Calculated properties

| crystal | symmetry | method | remark | result |
|---|---|---|---|---|
| perovskite F$_{3}$NaV | - | r2SCAN+U | - | single-crystal elastic constant C44 20.1 GPa; single-crystal elastic constant C55 47.5 GPa; single-crystal elastic constant C66 27.9 GPa |
| Pb8Fe3F24 | P-1 | r2SCAN+U | - | single-crystal elastic constant C24 1.0 GPa; single-crystal elastic constant C25 3.6 GPa; single-crystal elastic constant C26 -0.3 GPa; single-crystal elastic constant C34 11.7 GPa; single-crystal elastic constant C35 6.8 GPa; single-crystal elastic constant C36 -2.4 GPa |
| titanium aluminum carbide Ti$_{3}$AlC | Cmcm | r²SCAN | - | single-crystal elastic constant C44 108 GPa; single-crystal elastic constant C55 111 GPa; single-crystal elastic constant C66 123 GPa |
| perovskite FeO$_{3}$Ti | - | r2SCAN+U | - | single-crystal elastic constant C11 366 GPa; single-crystal elastic constant C12 132 GPa; single-crystal elastic constant C13 170 GPa; single-crystal elastic constant C22 379 GPa; single-crystal elastic constant C23 126 GPa; single-crystal elastic constant C33 343 GPa |
| zirconium vanadium nickel arsenide Zr$_{2}$VNi$_{4}$As$_{4}$ | Pm | r²SCAN | - | single-crystal elastic constant C46 -4.6 GPa |
| Ag$_{4}$O$_{5}$Te | C2/c | r²SCAN | - | single-crystal elastic constant C44 12.1 GPa; single-crystal elastic constant C55 15.9 GPa; single-crystal elastic constant C66 7.1 GPa; single-crystal elastic constant C15 5.5 GPa; single-crystal elastic constant C25 -3.4 GPa; single-crystal elastic constant C35 -3.6 GPa |
| tantalum gallium carbide Ta$_{3}$Ga$_{2}$C | P4$_{1}$32 | r²SCAN | - | single-crystal elastic constant C11 359 GPa; single-crystal elastic constant C12 151 GPa; single-crystal elastic constant C44 131 GPa |
| Ir-Ga compound Ir$_{2}$Ga$_{9}$ | Pc | r²SCAN | - | single-crystal elastic constant C46 -9.6 GPa |
| Sr2FeAuO6 | C2/m | r2SCAN+U | - | single-crystal elastic constant C46 6.3 GPa |
| indium titanium telluride InTiTe$_{2}$ | P$\bar{3}$m1 | r2SCAN+rVV10 | - | single-crystal elastic constant C11 64.1 GPa; single-crystal elastic constant C12 19.7 GPa; single-crystal elastic constant C13 31.9 GPa; single-crystal elastic constant C33 64.9 GPa; single-crystal elastic constant C44 20.6 GPa; single-crystal elastic constant C14 -6.2 GPa |
| Na$_{4}$P$_{4}$O$_{12}$·4H$_{2}$O | P$\bar{1}$ | r²SCAN | - | single-crystal elastic constant C24 2.0 GPa; single-crystal elastic constant C25 -0.3 GPa; single-crystal elastic constant C26 -2.2 GPa; single-crystal elastic constant C34 4.2 GPa; single-crystal elastic constant C35 -5.2 GPa; single-crystal elastic constant C36 -0.1 GPa |
| CaMnO$_{8}$P$_{2}$ | P$\bar{3}$ | r2SCAN+U | - | single-crystal elastic constant C15 4.9 GPa |
| Ca2Ir3Al9 | Cmcm | r²SCAN | - | single-crystal elastic constant C11 240 GPa; single-crystal elastic constant C12 87.5 GPa; single-crystal elastic constant C13 57.8 GPa; single-crystal elastic constant C22 228 GPa; single-crystal elastic constant C23 77.5 GPa; single-crystal elastic constant C33 181 GPa |
| indium vanadium selenide InVSe$_{3}$ | P2$_{1}$/m | r²SCAN | - | single-crystal elastic constant C11 70.0 GPa; single-crystal elastic constant C12 21.1 GPa; single-crystal elastic constant C13 -1.3 GPa; single-crystal elastic constant C22 95.0 GPa; single-crystal elastic constant C23 10.7 GPa; single-crystal elastic constant C33 43.8 GPa |
| Ni-Au-Zn compound Ni$_{2}$Au$_{3}$Zn$_{4}$ | C2/m | r²SCAN | - | single-crystal elastic constant C46 -1.7 GPa |
| BaCu2(AsO4)2 | P-1 | r²SCAN | - | single-crystal elastic constant C24 10.1 GPa; single-crystal elastic constant C25 7.9 GPa; single-crystal elastic constant C26 10.5 GPa; single-crystal elastic constant C34 38.2 GPa; single-crystal elastic constant C35 1.4 GPa; single-crystal elastic constant C36 0.9 GPa |
| SSeSn | C2/m | r2SCAN+rVV10 | - | single-crystal elastic constant C11 26.4 GPa; single-crystal elastic constant C12 10.3 GPa; single-crystal elastic constant C13 14.9 GPa; single-crystal elastic constant C22 121 GPa; single-crystal elastic constant C23 30.7 GPa; single-crystal elastic constant C33 112 GPa |
| Mn-Pt compound MnPt$_{5}$ | C2/m | r²SCAN | - | single-crystal elastic constant C46 14.8 GPa |
| Hf-Pd-Pt compound HfPd$_{2}$Pt | P4/mmm | r²SCAN | - | single-crystal elastic constant C11 322 GPa; single-crystal elastic constant C12 174 GPa; single-crystal elastic constant C13 156 GPa; single-crystal elastic constant C33 314 GPa; single-crystal elastic constant C44 115 GPa; single-crystal elastic constant C66 126 GPa |
| barium aluminum silicide Ba$_{3}$Al$_{2}$Si$_{4}$ | C2/m | r²SCAN | - | single-crystal elastic constant C44 36.3 GPa; single-crystal elastic constant C55 32.7 GPa; single-crystal elastic constant C66 46.7 GPa; single-crystal elastic constant C15 3.8 GPa; single-crystal elastic constant C25 -1.7 GPa; single-crystal elastic constant C35 1.1 GPa |
| O$_{6}$Sc$_{2}$Te | P321 | r²SCAN | - | single-crystal elastic constant C11 270 GPa; single-crystal elastic constant C12 115 GPa; single-crystal elastic constant C13 129 GPa; single-crystal elastic constant C33 224 GPa; single-crystal elastic constant C44 81.5 GPa; single-crystal elastic constant C14 -1.5 GPa |
| strontium gold gallium germanide SrAuGa$_{2}$Ge | Imm2 | r²SCAN | - | single-crystal elastic constant C44 14.3 GPa; single-crystal elastic constant C55 28.9 GPa; single-crystal elastic constant C66 30.0 GPa |
| Rh-Pd-Pt compound RhPdPt$_{2}$ | P4/mmm | r²SCAN | - | single-crystal elastic constant C11 392 GPa; single-crystal elastic constant C12 131 GPa; single-crystal elastic constant C13 185 GPa; single-crystal elastic constant C33 307 GPa; single-crystal elastic constant C44 106 GPa; single-crystal elastic constant C66 57.2 GPa |
| FLaSe$_{2}$ | P$\bar{1}$ | r²SCAN | - | single-crystal elastic constant C11 101 GPa; single-crystal elastic constant C12 27.2 GPa; single-crystal elastic constant C13 33.3 GPa; single-crystal elastic constant C22 83.2 GPa; single-crystal elastic constant C23 10.5 GPa; single-crystal elastic constant C33 127 GPa |
| EuCo2Si2 | I4/mmm | r²SCAN | - | single-crystal elastic constant C11 246 GPa; single-crystal elastic constant C12 76.2 GPa; single-crystal elastic constant C13 69.5 GPa; single-crystal elastic constant C33 135 GPa; single-crystal elastic constant C44 107 GPa; single-crystal elastic constant C66 113 GPa |
| CaWF5 | C2/c | r2SCAN+U | - | single-crystal elastic constant C44 27.8 GPa; single-crystal elastic constant C55 53.3 GPa; single-crystal elastic constant C66 9.2 GPa; single-crystal elastic constant C15 63.4 GPa; single-crystal elastic constant C25 -20.6 GPa; single-crystal elastic constant C35 -19.9 GPa |
| Ba-Pt compound BaPt$_{2}$ | Fd$\bar{3}$m | r²SCAN | - | single-crystal elastic constant C11 163 GPa; single-crystal elastic constant C12 92.2 GPa; single-crystal elastic constant C44 45.1 GPa |
| Cu$_{2}$O$_{10}$P$_{3}$ | P2$_{1}$/m | r²SCAN | - | single-crystal elastic constant C11 145 GPa; single-crystal elastic constant C12 75.4 GPa; single-crystal elastic constant C13 53.6 GPa; single-crystal elastic constant C22 199 GPa; single-crystal elastic constant C23 57.7 GPa; single-crystal elastic constant C33 223 GPa |
| LaYO3 | C2 | r²SCAN | - | single-crystal elastic constant C11 199 GPa; single-crystal elastic constant C12 99.6 GPa; single-crystal elastic constant C13 89.1 GPa; single-crystal elastic constant C22 184 GPa; single-crystal elastic constant C23 103 GPa; single-crystal elastic constant C33 202 GPa |
| manganese cobalt phosphide MnCo$_{3}$P$_{4}$ | Pm | r²SCAN | - | single-crystal elastic constant C11 414 GPa; single-crystal elastic constant C12 98.0 GPa; single-crystal elastic constant C13 105 GPa; single-crystal elastic constant C22 311 GPa; single-crystal elastic constant C23 123 GPa; single-crystal elastic constant C33 367 GPa |
| Mg2Pd6P | Immm | r²SCAN | elastically unstable | single-crystal elastic constant C11 165 GPa; single-crystal elastic constant C12 146 GPa; single-crystal elastic constant C13 109 GPa; single-crystal elastic constant C22 153 GPa; single-crystal elastic constant C23 121 GPa; single-crystal elastic constant C33 190 GPa |
| Cs2Hg3I8·H2O | Cm | r2SCAN+rVV10 | - | single-crystal elastic constant C44 4.4 GPa; single-crystal elastic constant C55 5.1 GPa; single-crystal elastic constant C66 7.3 GPa; single-crystal elastic constant C15 1.3 GPa; single-crystal elastic constant C25 -2.4 GPa; single-crystal elastic constant C35 0.8 GPa |